Within r2SCAN, Cl at the coincidence interface of Cu(111) with Mo(110) (substituting on the most compressed Cu site, one solute atom per 1.11 nm², matched at 10:8 surface cells, rotated by 5.3°, Mo strained by 0.3% and -1.7%) (remark: not checked against measurements; an idealized interface, with no sites tried inside the Mo) is found to have an energy change on moving the solute from a substitutional site in bulk Cu to the segregation site of -0.07 eV.

hafnium at the coincidence-lattice interface of copper (111) with the oxygen-terminated (0001) face of α-quartz SiO2 (interfacial solute density of one atom per 0.66 nm², 4:1 surface cells in coincidence at 0°, SiO2 side strained by 2.8% and 2.8%) was studied in RPBE (remark: not checked against measurements; an idealized interface, with no sites tried inside the SiO2; may depend strongly on the coverage), where its segregation energy at the most stable site, relative to a substitutional site in bulk Cu (negative = favorable segregation) equals -3.88 eV.

Within r2SCAN, Au at the Cu/TaN coincidence phase boundary, (111) plane of Cu against the Ta-terminated (0001) plane of WC-type TaN (interfacial solute density of one atom per 0.66 nm², 4:3 surface cells in coincidence at 30°, TaN side strained by -0.6% and -0.6%) (remark: not checked against measurements; an idealized interface, with no sites tried inside the TaN) is found to have a segregation energy at the most stable site, relative to a substitutional site in bulk Cu (negative = favorable segregation) of -0.03 eV.

Within r2SCAN, phosphorus at the coincidence-lattice interface between Cu(111) and the N-terminated (000-1) face of wurtzite-structure AlN (interfacial solute density of one atom per 0.72 nm², 13:9 surface cells in coincidence at 13.9°, AlN side strained by -2.2% and -2.2%) (remark: not checked against measurements; an idealized interface, with no sites tried inside the AlN; the cell's two interfaces act on each other across the thin layer) is found to have a segregation energy at the most stable site, relative to a substitutional site in bulk Cu (negative = favorable segregation) of -0.53 eV.

Within r2SCAN, Bi at the Σ9 (111)/(-1-15)[1-10] asymmetric tilt grain boundary in fcc Cu (substituting on the most compressed Cu site, one solute atom per 1.00 nm²) (remark: this method missed its lab check) is found to have an energy change on moving the solute from a substitutional site in bulk Cu to the segregation site of 0.24 eV.

Within r2SCAN, Ge at the coincidence interface of Cu(111) with Ti-terminated TiN(111) (one solute atom per 0.66 nm², matched at 4:3 surface cells, rotated by 30°, TiN strained by -2.4% and -2.4%) (remark: not checked against measurements; an idealized interface, with no sites tried inside the TiN) is found to have a segregation energy at the most stable site, relative to a substitutional site in bulk Cu (negative = favorable segregation) of -0.57 eV.

silicon at the coherent interface between copper (111) and bilayer hexagonal BN (interfacial solute density of one atom per 0.66 nm², 1:1 surface cells in coincidence at 0°, BN side strained by 0.7% and 0.7%) was studied in RPBE+D4 (remark: not checked against measurements; an idealized interface, with no sites tried inside the BN), where its segregation energy at the most stable site, relative to a substitutional site in bulk Cu (negative = favorable segregation) equals -0.31 eV.

In at the coincidence interface of Cu(111) with Ti(0001) (one solute atom per 0.66 nm², matched at 4:3 surface cells, rotated by 30°, Ti strained by -0.6% and -0.6%) was studied in PBEsol (remark: not checked against measurements; an idealized interface, with no sites tried inside the Ti), where its segregation energy at the most stable site, relative to a substitutional site in bulk Cu (negative = favorable segregation) equals -0.14 eV.

As solute at the Cu(111)∥bcc-Ta(110) CSL interface (0.78 nm² of interface per solute atom, supercell with 14:10 surface cells, rotation angle 10.2°, in-plane strains in Ta of 3.1% and -2.7%) was studied in RPBE (remark: not checked against measurements; an idealized interface, with no sites tried inside the Ta), where its segregation energy at the most stable site, relative to a substitutional site in bulk Cu (negative = favorable segregation) equals -0.60 eV.

Os at the coincidence interface of Cu(111) with β-Si3N4(0001) (substituting on the most compressed Cu site, one solute atom per 0.50 nm², matched at 9:1 surface cells, rotated by 0°, Si3N4 strained by -0.3% and -0.3%) was studied in r2SCAN (remark: not checked against measurements; an idealized interface, with no sites tried inside the Si3N4), where its energy change on moving the solute from a substitutional site in bulk Cu to the segregation site equals -0.05 eV.

interfacial Ru in the Cu(111)/Al2O3(0001) coincidence interface (alpha polymorph of Al2O3, O-terminated) (interfacial solute density of one atom per 0.72 nm², 13:4 surface cells in coincidence at 13.9°, Al2O3 side strained by -4.2% and -4.2%) was studied in PBEsol (remark: not checked against measurements; an idealized interface, with no sites tried inside the Al2O3), where its segregation energy at the most stable site, relative to a substitutional site in bulk Cu (negative = favorable segregation) equals -0.81 eV.